Crystal  Symmetry  Method  Result
NaLiO  P4/nmm  DFT (r2SCAN)  shear elastic modulus 48 GPa; elastic modulus (E) 117 GPa
CoTi7N8  Fm-3m  DFT (r2SCAN)  crystal density 5.56 g/cm³; decomposition energy ΔE_d (compound minus competing phases) 42 meV/atom; cohesive energy per atom 6.44 eV per atom; N(E_F) 0.37 per eV per atom
Ag2HgGeTe3S  Cm  r2SCAN+rVV10  bulk modulus K 39 GPa
Ag4MnRu3(SO4)8  C2/m  DFT (r2SCAN)  average volume per atom 12.8 Å³ per atom